compound & case & theory & remark & result \\
\hline
amorphous InGaZnO4 & Zn atom (with a share of the trapped electrons; neighbours O at 1.85, 1.88 and 1.95 Å; nearest metal In at 2.89 Å; 3.29 Å from the defect) at an O vacancy (charge 0; the missing O was bonded to 2 Ga and 1 Zn; nearest metals In at 2.1 Å, Zn at 2.1 Å, Ga at 2.2 Å, Ga at 2.9 Å and In at 3.2 Å) & LAK ΔSCF on r2SCAN geometries & not checked against measurements; a learned potential made the glass & core-level Zn 2p binding-energy shift (relative to its element's mean in the defect-free film) 0.37 eV \\
amorphous SiO$_2$ with 4.1 OH/nm² & reaction O-H* + SiH3(NMe2) → O-SiH3* + HNMe2 (first ligand exchange), 1.45 nm² slab cell & transition-state theory on rev-vdW-DF2//r2SCAN+rVV10 & r2SCAN+rVV10 missed its lab check on barriers; a lower path may exist; one patch of a glass that a learned potential made; the products lie above the transition state & log10 of the rate of crossing the barrier in s⁻¹ (from the gas at 1 Torr, per free site, 400 °C) 4.1; log10 of the rate constant of crossing the barrier in s⁻¹ (from the adsorbed state, 100 °C) 10.3; log10 of the rate constant of crossing the barrier in s⁻¹ (from the adsorbed state, 200 °C) 10.6; log10 of the rate constant of crossing the barrier in s⁻¹ (from the adsorbed state, 300 °C) 10.8; log10 of the rate constant of crossing the barrier in s⁻¹ (from the adsorbed state, 400 °C) 10.9 \\